Computed values

According to TPSS, a neutral Ga antisite on the Al site (Ga_Al) (site 1 of 2) in monoclinic Al2Ga4InSb7 (Cm, no. 8) (42-site supercell, all Δμ = 0 relative to the elemental phases) (remark: doubtful: it includes the strain energy of another functional's geometry) has an energy of formation of 0.00 eV.
At the DFT (PBE) level, a neutral As vacancy (next to 3 Al and 1 Ga) in GaAl4As5 (I-4) (30-atom cell, from the pure elements) (remark: doubtful: it includes the strain energy of another functional's geometry) shows an energy of formation of 3.56 eV.
According to DFT (r2SCAN), a neutral Mg vacancy (site 1 of 4) in Ca2Mg4AsBi3 (P3m1) (30-atom cell, from the pure elements) has an energy of formation of 2.16 eV.
At the PET-OMat-S (machine-learned potential) level, the neutral Al vacancy (V_Al) (next to 3 Ag and 9 Al) in monoclinic Al6Ag (C2/m, no. 12) (28-atom supercell, Al-rich conditions) shows an energy of formation of 0.31 eV.
According to DFT (PBEsol), the neutral Pt vacancy (V_Pt) in trigonal Pt2Rh (P-3m1, no. 164) (biaxial ε∥ = +1.5% in (0001) ({111} in cubic indices), 27 atoms/cell, Rh-rich chemical potentials) (remark: doubtful: it includes the strain energy of another functional's geometry) has an energy of formation of 1.73 eV.
According to DFT (PBE), the neutral Pt vacancy (V_Pt) in tetragonal PtTiSi (I-4m2, no. 119) (-0.8% biaxial strain in the (001) plane of the ordered structure, 24-atom supercell, referenced to the pure elements) has an energy of formation of 3.32 eV.
At the DFT (PBE) level, the neutral B vacancy (Vac_B) (site 1 of 2) in hexagonal ReVB4 (P-6m2, no. 187) (24-site supercell, all Δμ = 0 relative to the elemental phases) (remark: doubtful: it includes the strain energy of another functional's geometry) shows an energy of formation of 3.17 eV.
At the DFT-LDA level, the neutral Al vacancy (V_Al) (site 6 of 6) in trigonal Al3N2P (P3m1, no. 156) (36-site supercell, all Δμ = 0 relative to the elemental phases) (remark: doubtful: it includes the strain energy of another functional's geometry) shows an energy of formation of 0.53 eV.
At the DFT (PBE) level, a neutral Ge-on-Sb antisite (next to 6 Te) in a sheet of GeSb2Se2Te2 (28-atom cell, from the pure elements) shows an energy of formation of -0.05 eV.
According to SCAN, the neutral N vacancy (V_N) (site 1 of 2) in rhombohedral Hf4CN3 (R-3m, no. 166) (32-site supercell, all Δμ = 0 relative to the elemental phases) (remark: doubtful: it includes the strain energy of another functional's geometry) has an energy of formation of 3.62 eV.
According to PET-OMat-S (machine-learned potential), a neutral Ge interstitial (Ge_i) in rhombohedral ordered Si0.5Ge0.5 (R3m, no. 160) (32-atom supercell, Ge-rich conditions) has an energy of formation of 3.38 eV.
At the DFT (PBE) level, the neutral As vacancy (V_As) in rhombohedral GaIn3P3As (R3m, no. 160) (32-site supercell, all Δμ = 0 relative to the elemental phases) (remark: doubtful: it includes the strain energy of another functional's geometry) shows an energy of formation of 1.83 eV.
According to DFT-LDA, the neutral Ni vacancy (V_Ni) (site 1 of 2) in tetragonal Al4AgNi2Ru (P4/mmm, no. 123) (32-site supercell, all Δμ = 0 relative to the elemental phases) has an energy of formation of 1.18 eV.
At the SevenNet-l3i5+D3(BJ) (machine-learned potential) level, a neutral C antisite on the Si site (C_Si) (site 1 of 3) in trigonal Si6GeC5 (P31m, no. 157) (36-site supercell, all Δμ = 0 relative to the elemental phases) shows an energy of formation of 3.69 eV.
At the PET-MAD-S 1.6 (machine-learned potential) level, the neutral Sn vacancy (V_Sn) (next to 3 S and 3 Te) in trigonal Sn2S2SeTe (P3m1, no. 156) (24-site supercell, all Δμ = 0 relative to the elemental phases) (remark: doubtful: it includes the strain energy of another functional's geometry) shows an energy of formation of 2.18 eV.
According to DFT (PBE), a neutral As interstitial (As_i) in triclinic Al3Ga2As3Sb2 (P1, no. 1) (30-site supercell, all Δμ = 0 relative to the elemental phases) (remark: doubtful: it includes the strain energy of another functional's geometry) has an energy of formation of 2.78 eV.